Computed values

Ti3TaMn8 in No. 156 was studied in r²SCAN, where its fractional change in magnetic moment per fractional change in volume equals 1.96 and its modulus of hydrostatic compression equals 92.7 GPa. YRhGe3 in No. 107 was studied in r²SCAN, where its Y 4d partial density of states at the Fermi level per eV per Y atom equals 0.29, its Rh 4d partial density of states at the Fermi level per eV per Rh atom equals 0.29, its Ge 4s partial density of states at the Fermi level per eV per Ge atom equals 0.044 and its Ge 4p partial density of states at the Fermi level per eV per Ge atom equals 0.20. Within r²SCAN, Cs2RbAuF6 in Fm-3m is found to have an Au–F nearest-neighbor distance of 2.11 angstrom, a Rb–F nearest-neighbor distance of 2.63 angstrom and a Cs–F nearest-neighbor distance of 3.36 angstrom. Within r2SCAN+rVV10 shifted to the HSE06 gap, C20H12F6O4 in No. 2 is found to have an absorption threshold for vertical transitions at α = 1 μm⁻¹ of 3.11 eV, a calculated energy difference ΔE (absorption onset minus band gap) of 0.02 eV, an absorption threshold for vertical transitions at α = 10 μm⁻¹ of 3.41 eV, a direct contribution to the absorption coefficient at 589 nm of 0.00 per μm and an ideal PCE at 0.5 μm absorber thickness (direct transitions only) of 3.3 %. Within r²SCAN, Sr2Pd4Ga3Ge in P-4m2 is found to have a Pd–Ga nearest-neighbor distance of 2.53 angstrom, a Pd–Ge nearest-neighbor distance of 2.56 angstrom and a Sr–Pd nearest-neighbor distance of 3.34 angstrom. YTi2Rh3 in No. 123 was studied in r²SCAN, where its σ_abs/V for a small spherical nanoparticle in water at λ = 400–700 nm equals 12 μm²/μm³ and its σ_abs/V for a small spherical nanoparticle in water at λ = 700–1350 nm equals 4.7 μm²/μm³. Within r2SCAN+rVV10, CsBiSiS4 in No. 14 is found to have a magnitude of the Bi quadrupole coupling constant of 90.4 MHz, a Bi NQR frequency ν_NQR (highest line) of 15.1 MHz, an EFG Vzz (Si) of 1.43 ×10²¹ V/m² and a (Vxx − Vyy)/Vzz at the Si site of 0.56. CoGeOS in No. 11 was studied in r2SCAN+rVV10, where its Ge–O nearest-neighbor distance equals 2.02 angstrom and its Co–S nearest-neighbor distance equals 2.24 angstrom. AcScGa2O6 in No. 148 was studied in r²SCAN, where its ΔEf equals -2.9 eV per atom. Within r2SCAN+rVV10, TlMnTiTe3 in No. 11 is found to have an electron band mass of 1.20 mₑ. Within r²SCAN, InGa2F9 in No. 150 is found to have an avg. Bader charge (In) of 2.26 e, an avg. Bader charge (Ga) of 2.24 e and an avg. Bader charge (F) of -0.75 e. Within r²SCAN, Ti6NSe2 in C2/m is found to have a plasma frequency of 2.44 eV, an rms Fermi velocity ⟨v_F²⟩^(1/2) of 2.59 ×10⁵ m/s, a ρλ of 23.0 ×10⁻¹⁶ Ω m², a minimum plasma frequency of 2.22 eV, a max. plasma freq. of 2.66 eV and a product of resistivity and electron mean free path along the most favourable axis of 19.1 ×10⁻¹⁶ Ω m². Ac4TiO4Se4 in No. 12 was studied in r²SCAN, where its Ti–O nearest-neighbor distance equals 1.88 angstrom, its Ac–O nearest-neighbor distance equals 2.44 angstrom, its Ti–Se nearest-neighbor distance equals 2.71 angstrom and its Ac–Se nearest-neighbor distance equals 3.19 angstrom. Within r²SCAN, La5In2Ga in Pbam is found to have a CIE 1976 lightness of 82, a redness (a*) of -1, a b* (CIELAB color) of 3 and a C*ab of 3. Within r²SCAN, Cu2AgZn8 in C2/m is found to have an imaginary part of the dielectric constant due to interband transitions at 3 eV of 9.3 and an imaginary part of the dielectric constant due to interband transitions at 5 eV of 4.2. BaAgZnSb2 in No. 119 was studied in r2SCAN+rVV10, where its 450 nm reflectance equals 46 %, its 550 nm reflectance equals 43 %, its 633 nm reflectance equals 41 % and its 650 nm reflectance equals 40 %.